We ran RPBE on Ni_Al at the Σ5(310)[001] STGB in RuAl (CsCl structure) (GB solute coverage = 1.18 atoms nm⁻²) (remark: not checked against measurements) and found that its segregation energy from the same sort of site in bulk RuAl (negative if bound) (most stable site) is -0.62 eV.